crystal	space group	system	method	remark	result
bare TiSi2(001) in the C54 phase	-	MoO2Cl2 adsorbed on a full inhibitor layer of butanethiol (bound by BuSH → C4H9S* + H*; 5.1 per nm²), less one molecule per cell,, 1.57 nm² cell, gas at 10 Pa	transition-state theory on optB88-vdW//r2SCAN+rVV10	not checked against measurements; the slab has a lower form; with estimated vibrations	log₁₀ of the equilibrium fractional surface coverage of the undissociated molecule at 400 °C, reactions excluded -0.3
C-type Dy2O3	-	Zn in an interstitial position, with the pure elements as reservoirs	rev-vdW-DF2 with HSE06 band edges	a lower state may be missing; the guest's 4f shell is frozen; not checked against measurements	defect formation energy at mid-gap 1.91 eV; thermodynamically stable charge state at EF = E_VBM + Eg/2 2 e
B2 MgRh	-	r2SCAN structure	PBEsol + Boltzmann transport with a constant relaxation time	the same calculation in r2SCAN missed its lab check on Hall coefficients for a constant mean free path	ordinary RH at 295 K (low-field limit, negative if electron-like) 0.498 ×10⁻¹⁰ m³/C
amorphous In-Ga-O with In:Ga = 3:1	-	Ga atom (bonded to 4 O; 3.16 Å from the defect) at an O vacancy holding two H (charge 0; as two H on metals; the missing O was bonded to 2 In and 2 Ga; nearest metals Ga at 2.1 Å, In at 2.1 Å, Ga at 2.2 Å, In at 2.5 Å and Ga at 3.3 Å)	HSE06 on r2SCAN geometries	such values missed their lab check; a learned potential made the glass; the sign means little, as η is near 1	⁷¹Ga C_Q -12.7 MHz
ZnO	-	P substitutional on O, neutral, 1 unpaired electron	PBEsol	sensitive to a small gap between the defect's levels	on-site force constant of P along the softest direction 11.0 eV/Å²; P self-force constant in the principal direction of intermediate stiffness 12.6 eV/Å²; maximum principal value of the onsite force-constant tensor Φii of the phosphorus atom 12.9 eV/Å²
hexagonal La2O3	P-3m1	N on O's site next to a vacancy of La, in its lowest form at each charge	HSE06	not checked against measurements	E_f(strained) − E_f(unstrained) for q = +2 at EF = E_VBM, hydrostatic ΔV/V0 = -1.5% 90 meV; E_f(strained) − E_f(unstrained) for q = +2 at EF = E_VBM, hydrostatic ΔV/V0 = +1.5% -123 meV; strain-induced shift in formation energy under -2% in-plane biaxial strain on (001), q = +2, EF = E_VBM -96 meV; strain-induced shift in formation energy under +2% in-plane biaxial strain on (001), q = +2, EF = E_VBM 39 meV; ΔE_form (-1% strain, uniaxial stress ∥ [100], q = +2, EF at VBM, most stable orientation) 54 meV; ΔE_form (+1% strain, uniaxial stress ∥ [100], q = +2, EF at VBM, most stable orientation) 23 meV
clean (110) surface of RuAl	-	C atom (bonded to H and 2 C, and to 2 Ru and Al of the surface; one of 3 alike) of intact adsorbed NiCp2, coverage 1.00 per nm²	r2SCAN on r2SCAN+rVV10 geometries	partly dissociated, with a bond stretched by over 18%	initial-state Bader charge of C (no core hole) -0.40 e; Bader charge on core-ionised C, counting the hole's positive charge -1.20 e; adsorbate Bader electron gain in the core-hole state (overstates charge transfer) 0.79; spread of the C 1s initial-state shifts across like atoms (highest minus lowest) 0.09 eV
RhAl	Pm-3m, cubic	freestanding nanowire (growth direction [111], diameter 0.44 nm), 6 atoms per repeat, as Al3Rh3, 300 K, current along the wire	r²SCAN	not checked against measurements; magnetic here, unlike the bulk, perhaps spuriously; its moments gain little, and may vanish with more k-points	G_ball 1.76 G₀; specific ballistic conductance Gb/A 0.889 ×10¹⁵ S/m²; Sharvin conductance per unit area relative to the bulk value 2.13; fraction of bulk conductivity at the same constant scattering time 1.33; majority-spin fraction of the ballistic conductance 57 %